Computed values

Calculations on a Ga atom (bonded to 5 O; to 4 O without the defect; 2.52 Å from the defect) at interstitial H (charge -1; as a hydroxyl; nearest metals Ga at 2.5 Å, Ga at 2.5 Å, Ga at 2.5 Å, Zn at 2.6 Å and Ga at 3.2 Å) in gallium zinc oxide (amorphous, 5 Ga per 1 Zn) with DFT (r2SCAN) (remark: such values missed their lab check; a learned potential made the glass; metals trap two of the electrons) yield a ⁷¹Ga quadrupolar coupling constant C_Q of 18.9 MHz and an asymmetry parameter η of the electric field gradient tensor of 0.37. Calculations on a Ga atom (neighbours O at 1.86, 1.90 and 1.91 Å; H at 1.56 Å; nearest metal Ga at 2.93 Å; 1.56 Å from the defect) at an O vacancy holding one H (charge -1; as H on metal; the missing O was bonded to 1 Ga and 3 Zn; nearest metals Ga at 1.8 Å, Zn at 2.6 Å, Zn at 2.6 Å, Zn at 2.7 Å and Ga at 2.8 Å) in amorphous Ga-Zn oxide (Ga:Zn = 1:1) with DFT (r2SCAN) (remark: such values missed their lab check; a learned potential made the glass; metals trap two of the electrons; includes a lasting rearrangement of the glass; the sign means little, as η is near 1) yield a ⁷¹Ga quadrupolar coupling constant C_Q of 18.1 MHz and an asymmetry parameter η of the electric field gradient tensor of 0.96.